Task: estimate the r2SCAN result for a (001)-oriented surface of gasparite-(La) (lanthanum orthoarsenate) (O-terminated, with 2 O beneath, from the bulk band edges).
Answer: IP 7.9 eV

Task: estimate the r2SCAN result for a (010)-oriented surface of Mg4CuO5 (C2/m) (Mg4CuO5-terminated, with Mg4CuO5 beneath).
Answer: lowest empty surface level below the bottom of the conduction band 0.47 eV and direction-averaged surface stress (tensile positive) 4.6 N/m

Q: What does HSE06 give for a (101)-oriented surface of dibarium silicide (Pnma) (Ba-terminated, with Si beneath, from the bulk band edges)?
A: The IP is 2.3 eV.

Task: estimate the HSE06 result for the (011) surface of LiHSO4 (P21/c) (ending in HO over O, from the bulk band edges).
Answer: IP 9.1 eV

Task: estimate the r2SCAN result for the (010) surface of TaNi3 (Pmmn) (ending in half a plane of Ni over TaNi).
Answer: direction-averaged surface stress (tensile positive) 2.3 N/m

Q: What does r2SCAN give for the (001) surface of Mg3Au2Sn (P4/mmm) (ending in Mg over Au, Mg and Au)?
A: The work function φ is 3.2 eV.

Q: What does r2SCAN give for a neutral missing Ru atom in RuScSi (P-62m) (μ_Ru at the Ru-rich limit)?
A: The defect formation energy is 2.6 eV.

Q: What does r2SCAN give for the (11-1) surface of Na3BS3 (C2/c) (ending in S over Na)?
A: The E_surf is 0.3 J/m^2.